r²SCAN run on wurtzite-type AlN with magnesium substituted on 16.7% and hafnium on 16.7% of the cation sites, (0001) film, -1% biaxial strain, one Al32Mg8Hf8N48 SQS (remark: the same calculation in r2SCAN+rVV10 missed its lab check) finished: ε_xx^∞ (x ⊥ c) = 4.73, extraordinary component of the high-frequency dielectric tensor, E ∥ c = 4.98
GGA-PBEsol run on wurtzite ZnO with Ca on 25% of the cation sites, (0001) film at -3% biaxial strain, one quasi-random Zn36Ca12O48 cell (remark: the same calculation in r2SCAN+rVV10 missed its lab check) finished: ε_xx^∞ (x ⊥ c) = 4.35, extraordinary component of the high-frequency dielectric tensor, E ∥ c = 4.49
r²SCAN run on wurtzite AlN with La on 33.3% of the cation sites, (0001) film at -2% biaxial strain, one quasi-random Al32La16N48 cell (remark: the same calculation in r2SCAN+rVV10 missed its lab check) finished: ε_xx^∞ (x ⊥ c) = 5.99, extraordinary component of the high-frequency dielectric tensor, E ∥ c = 6.04
LDA run on Lu-substituted wurtzite GaN (33.3% cation-site substitution), (0001) film, +3% biaxial strain, one Ga32Lu16N48 SQS (remark: the same calculation in r2SCAN+rVV10 missed its lab check) finished: ε_xx^∞ (x ⊥ c) = 6.41, extraordinary component of the high-frequency dielectric tensor, E ∥ c = 6.56
r²SCAN+rVV10 run on In-substituted wurtzite Ga0.75Sc0.25N (8.33% cation-site substitution), no applied stress, one SQS realization with cell contents Ga32Sc12In4N48 (remark: this method missed its lab check) finished: ε_xx^∞ (x ⊥ c) = 5.78, extraordinary component of the high-frequency dielectric tensor, E ∥ c = 5.96
LDA run on Sb-substituted wurtzite GaN (4.17% cation-site substitution), no applied stress, one SQS realization with cell contents Ga46Sb2N48 (remark: the same calculation in r2SCAN+rVV10 missed its lab check) finished: ε_xx^∞ (x ⊥ c) = 6.12, extraordinary component of the high-frequency dielectric tensor, E ∥ c = 6.34
GGA-PBEsol run on wurtzite Al0.67Sc0.33N with Gd on 16.7% of the cation sites, stress-free, one quasi-random Al24Sc16Gd8N48 cell (remark: the same calculation in r2SCAN+rVV10 missed its lab check) finished: ε_xx^∞ (x ⊥ c) = 6.04, extraordinary component of the high-frequency dielectric tensor, E ∥ c = 6.29
LDA run on wurtzite AlN with Ti on 8.33% of the cation sites and C on 8.33% of the anion sites, no applied stress, one SQS realization with cell contents Al44Ti4C4N44 (remark: the same calculation in r2SCAN+rVV10 missed its lab check) finished: ε_xx^∞ (x ⊥ c) = 5.02, extraordinary component of the high-frequency dielectric tensor, E ∥ c = 5.40
LDA run on Sc-substituted wurtzite GaN (29.2% cation-site substitution), no applied stress, one SQS realization with cell contents Ga34Sc14N48 (remark: the same calculation in r2SCAN+rVV10 missed its lab check) finished: ε_xx^∞ (x ⊥ c) = 6.10, extraordinary component of the high-frequency dielectric tensor, E ∥ c = 6.28
LDA run on In-substituted wurtzite GaN (41.7% cation-site substitution), no applied stress, one SQS realization with cell contents Ga28In20N48 (remark: the same calculation in r2SCAN+rVV10 missed its lab check) finished: ε_xx^∞ (x ⊥ c) = 6.86, extraordinary component of the high-frequency dielectric tensor, E ∥ c = 7.08
GGA-PBEsol run on wurtzite Al0.75Sc0.25N with Y on 16.7% of the cation sites, (0001) film at -3% biaxial strain, one quasi-random Al28Sc12Y8N48 cell (remark: the same calculation in r2SCAN+rVV10 missed its lab check) finished: ε_xx^∞ (x ⊥ c) = 5.73, extraordinary component of the high-frequency dielectric tensor, E ∥ c = 5.91
HSE run on wurtzite-type GaN with zinc substituted on 12.5% and tin on 12.5% of the cation sites, no applied stress, one SQS realization with cell contents Ga36Zn6Sn6N48 (remark: the same calculation in r2SCAN+rVV10 missed its lab check) finished: ε_xx^∞ (x ⊥ c) = 5.42, extraordinary component of the high-frequency dielectric tensor, E ∥ c = 5.61
HSE run on wurtzite GaN with Sc on 20.8% of the cation sites, stress-free, one quasi-random Ga38Sc10N48 cell (remark: the same calculation in r2SCAN+rVV10 missed its lab check) finished: ε_xx^∞ (x ⊥ c) = 5.28, extraordinary component of the high-frequency dielectric tensor, E ∥ c = 5.40
HSE run on wurtzite GaN with Li on 12.5% of the cation sites and Ti on 25% of the cation sites, stress-free, one quasi-random Ga30Ti12Li6N48 cell (remark: the same calculation in r2SCAN+rVV10 missed its lab check) finished: ε_xx^∞ (x ⊥ c) = 5.61, extraordinary component of the high-frequency dielectric tensor, E ∥ c = 5.90
GGA-PBEsol run on anion-substituted WZ Zn0.67Mg0.33O ([Se] = 8.33% of anions), no applied stress, one SQS realization with cell contents Zn32Mg16O44Se4 (remark: the same calculation in r2SCAN+rVV10 missed its lab check) finished: ε_xx^∞ (x ⊥ c) = 4.50, extraordinary component of the high-frequency dielectric tensor, E ∥ c = 4.67
LDA run on wurtzite GaN with Y on 8.33% of the cation sites, stress-free, one quasi-random Ga44Y4N48 cell (remark: the same calculation in r2SCAN+rVV10 missed its lab check) finished: ε_xx^∞ (x ⊥ c) = 5.90, extraordinary component of the high-frequency dielectric tensor, E ∥ c = 6.05
r²SCAN run on B-substituted wurtzite AlN (8.33% cation-site substitution), (0001) film, -3% biaxial strain, one Al44B4N48 SQS (remark: the same calculation in r2SCAN+rVV10 missed its lab check) finished: ε_xx^∞ (x ⊥ c) = 4.18, extraordinary component of the high-frequency dielectric tensor, E ∥ c = 4.47
GGA-PBEsol run on wurtzite AlN with Be on 4.17% of the cation sites and O on 4.17% of the anion sites, no applied stress, one SQS realization with cell contents Al46Be2N46O2 (remark: the same calculation in r2SCAN+rVV10 missed its lab check) finished: ε_xx^∞ (x ⊥ c) = 4.48, extraordinary component of the high-frequency dielectric tensor, E ∥ c = 4.70
GGA-PBEsol run on Mg-substituted wurtzite ZnO (58.3% cation-site substitution), no applied stress, one SQS realization with cell contents Mg28Zn20O48 (remark: the same calculation in r2SCAN+rVV10 missed its lab check) finished: ε_xx^∞ (x ⊥ c) = 3.61, extraordinary component of the high-frequency dielectric tensor, E ∥ c = 3.70
GGA-PBEsol run on Sc-substituted wurtzite AlN (25% cation-site substitution), (0001) film, +1% biaxial strain, one Al36Sc12N48 SQS (remark: the same calculation in r2SCAN+rVV10 missed its lab check) finished: ε_xx^∞ (x ⊥ c) = 5.22, extraordinary component of the high-frequency dielectric tensor, E ∥ c = 5.52
GGA-PBEsol run on w-ZnO, (0001) epitaxial film, in-plane biaxial strain +1% (remark: the same calculation in r2SCAN+rVV10 missed its lab check) finished: ε_xx^∞ (x ⊥ c) = 5.29, extraordinary component of the high-frequency dielectric tensor, E ∥ c = 5.29
GGA-PBEsol run on Be-doped wurtzite Al0.75Sc0.25N with 18.8% cation substitution and compensating N vacancies on 6.25% of N sites, no applied stress, one SQS realization with cell contents Al27Sc12Be9N45 (remark: the same calculation in r2SCAN+rVV10 missed its lab check) finished: ε_xx^∞ (x ⊥ c) = 5.23, extraordinary component of the high-frequency dielectric tensor, E ∥ c = 5.55
LDA run on Gd-substituted wurtzite AlN (33.3% cation-site substitution), (0001) film, -1% biaxial strain, one Al32Gd16N48 SQS (remark: the same calculation in r2SCAN+rVV10 missed its lab check) finished: ε_xx^∞ (x ⊥ c) = 5.92, extraordinary component of the high-frequency dielectric tensor, E ∥ c = 5.95
LDA run on wurtzite GaN with Sc on 41.7% of the cation sites, with the dopants confined to every second basal plane, stress-free, Ga28Sc20N48 cell (remark: the same calculation in r2SCAN+rVV10 missed its lab check) finished: ε_xx^∞ (x ⊥ c) = 6.43, extraordinary component of the high-frequency dielectric tensor, E ∥ c = 6.38